DFT results

* SnMgRb<sub>2</sub>S<sub>4</sub> (I-4): r²SCAN+rVV10 field gradient Vzz (Mg) 1.93 ×10²¹ V/m², field gradient's asymmetry (Mg) 0.00, quadrupole coupling size (Mg) 9.27 MHz, highest NQR line (Mg) 2.78 MHz, field gradient Vzz (Sn) 5.87 ×10²¹ V/m², field gradient's asymmetry (Sn) 0.00
* InZnLaS<sub>3</sub> (Pnma): DFT (r2SCAN) field gradient Vzz (La) 5.91 ×10²¹ V/m², field gradient's asymmetry (La) 1, quadrupole coupling size (La) 29.4 MHz, highest NQR line (La) 5.63 MHz, field gradient Vzz (Zn) -4.35 ×10²¹ V/m², field gradient's asymmetry (Zn) 0.79